First-principles data

Formula & Symmetry & Theory & Remark & Bulk elastic modulus [GPa] \\
\hline
tetragonal CaRh$_2$Zn$_2$B & P4/mmm & PET-OMat-S (machine-learned potential) & - & 109 \\
monoclinic Cd$_3$HgZn$_2$Te$_3$Se$_3$ & Cm & PET-OMat-S (machine-learned potential) & - & 41 \\
hexagonal ordered CuZn$_2$Ge$_{0.5}$Si$_{0.5}$ & P-6m2 & MACE-MPA-0 (machine-learned potential) & - & 91 \\
MgTa3C & Pm-3m & PET-MAD-S 1.6 (machine-learned potential) & - & 193 \\
orthorhombic BaPdBi$_2$ & Cmcm & HSE06 hybrid DFT & - & 52 \\
tetragonal CaIrAl$_4$Si$_2$ & P4/mmm & HSE06 hybrid DFT & - & 102 \\
tetragonal Ga$_5$NAs$_4$ & I-4 & HISS & - & 96 \\
monoclinic BeCd$_3$Te$_4$ & Cm & r2SCAN meta-GGA & - & 43 \\
cubic Sr$_3$AlO & Pm-3m & DFT (PBEsol) & - & 43 \\
TaHfV2N4 & Pmm2 & MACE-MPA-0 (machine-learned potential) & - & 301 \\
ReFePd & P3m1 & DFT (PBEsol) & not the ground state; doubtful & 284 \\
Pb3S2BrCl & Cm & DFT (PBEsol) & - & 19 \\
tetragonal Al$_3$P$_2$As & I-4m2 & GFN1-xTB (tight binding) & - & 69 \\
cubic Fr$_2$PdH$_6$ & Fm-3m & optB86b-vdW & - & 14 \\
orthorhombic Li$_2$CaMg$_3$Au$_6$ & Cmmm & MACE-MPA-0 (machine-learned potential) & - & 56 \\
orthorhombic ordered Sn$_{0.2}$Si$_{0.8}$C & Imm2 & r2SCAN meta-GGA & - & 205 \\
CsHBrI & Pm & DFT (PBEsol) & - & 8 \\
tetragonal LaTiAlGe$_2$ & I-4m2 & DFT (PBEsol) & - & 93 \\
tetragonal Nb$_2$Pt & I4/mcm & DFT (PBEsol) & - & 228 \\
monoclinic ordered CuGaSe$_{0.5}$S$_{1.5}$ & C2 & DFT (PBEsol) & - & 83 \\
Ti6GaSi & Pm-3 & PET-OMat-S (machine-learned potential) & - & 115 \\
tetragonal FePd$_2$Cu & P4/mmm & MACE-MPA-0 (machine-learned potential) & - & 159 \\
SrCaLa4In2N2 & I4/mmm & HSE06 hybrid DFT & - & 63 \\
ZrSn3S8 & R-3m & HSE06+D3(BJ) & - & 42 \\